Within r²SCAN+rVV10, MgZnSe₂ (No. 33) is found to have an isochoric specific heat at 298 K of 0.376 J/(g K).
Cd₂SnGeP₄ (No. 82) was studied in r²SCAN, where its isochoric specific heat at 298 K equals 0.332 J/(g K).
NaSrAs (No. 189) was studied in r²SCAN+rVV10, where its isochoric specific heat at 298 K equals 0.388 J/(g K).
Within r²SCAN, Ca₂Zn(BO₃)₂ (No. 12) is found to have an isochoric specific heat at 298 K of 0.710 J/(g K).
Within r²SCAN+U, BaMn2(P2O7)2 (P-1) is found to have an isochoric specific heat at 298 K of 0.568 J/(g K).
Within r²SCAN, GaAlN₂ (No. 26) is found to have an isochoric specific heat at 298 K of 0.519 J/(g K).
Ba(IO₃)₂ (No. 15) was studied in r²SCAN, where its isochoric specific heat at 298 K equals 0.364 J/(g K).
Within r²SCAN+rVV10, Ba3SnP3 (P21/c) is found to have an isochoric specific heat at 298 K of 0.267 J/(g K).
Within r²SCAN, CuMg₂V₂O₈ (No. 14) is found to have an isochoric specific heat at 298 K of 0.688 J/(g K).
BaNiNpO₆ (No. 5) was studied in r²SCAN+U, where its isochoric specific heat at 298 K equals 0.340 J/(g K).
SrGa₂B₂O₇ (No. 63) was studied in r²SCAN, where its isochoric specific heat at 298 K equals 0.542 J/(g K).
Within r²SCAN+rVV10, LiSrBi (No. 62) is found to have an isochoric specific heat at 298 K of 0.232 J/(g K).